First-principles data

compound  space group  system  method  volume [Å³/atom]
Fe₇Ni  Pmmm, no. 47  -2.25% (001) biaxial strain  MACE-MPA-0 (machine-learned potential)  11.5
Mo₃Rh₄Ir  Cmm2, no. 35  -  GGA-PBEsol  14.2